According to HSE06 on r2SCAN geometries, an O atom (bonded to 1 In and 2 Zn; 2.72 Å from the defect) at an O vacancy holding one H (charge +1; as H on metal; the missing O was bonded to 3 In; nearest metals In at 2.2 Å, In at 2.2 Å, In at 3.0 Å, Zn at 3.2 Å and In at 3.7 Å) in amorphous InGaZnO4 of low density (4.75 g/cm³) (remark: such values missed their lab check; a learned potential made the glass) has a ¹⁷O quadrupole coupling constant (C_Q) of 6.40 MHz. According to r2SCAN+rVV10, a surface O atom (bonded to H and Si, and to Ga of the adsorbate; donating an H bond to O; 0.1 Å below the adsorbate-free surface's top heavy atom) beside the adsorbed product of the step Ga-O-H* + Hf(NMe2)4 → Ga-O-Hf(NMe2)3* + HNMe2 (earlier: GaMe3 binds at O-H and loses Me as CH4, then H2O replaces the grafted group's Me with OH, releasing CH4 (twice)) on hydroxylated α-cristobalite SiO2(101) (single silanols, 4.9 OH/nm²) (adsorbate coverage of 0.61 per nm²) (remark: the product may have lower forms) has an O–H bond length of 0.98 angstrom, an O–Si bond length of 1.68 angstrom, a d(O–Ga_ads) of 2.03 angstrom and a H···O distance of the donated hydrogen bond of 2.08 angstrom. According to RPBE, grain boundary diffusion of Cl in bcc Mo along the Σ3(112)[1-10] symmetric tilt boundary (remark: the same calculation in r2SCAN missed its lab check) has a ΔE for moving the solute from its most stable bulk Mo site to the segregation site (negative = downhill) of -0.55 eV.